Calculated properties

[optB86b-vdW] monoclinic Li4CoSn2S7 [#5] (remark: doubtful: it includes the strain energy of another functional's geometry): E_form = -0.90 eV per atom
[DFT (r2SCAN)] monoclinic InGaBi2 [#12]: E_form = 0.07 eV per atom
[MACE-MPA-0 (machine-learned potential)] cubic CrFe3S4 [#215]: E_form = -0.41 eV per atom
[DFT (PBEsol)] cubic Na3SF [#221]: E_form = -1.68 eV per atom